Calculations on CaCu₉In₂ (space group R3̄m) with DFT-r2SCAN yield a calculated band gap of 0.00 eV. With DFT-HSE06, we obtain for La₂Mn₂O₇Sr (space group I4/mmm) a calculated band gap of 0.00 eV. With DFT-HSE06, we obtain for MnO₆Sr₂Ti (space group P4/mmm) a calculated band gap of 1.72 eV. Calculations on Pd8Si2Sb (space group C2/m) with DFT-r2SCAN yield a calculated band gap of 0.00 eV.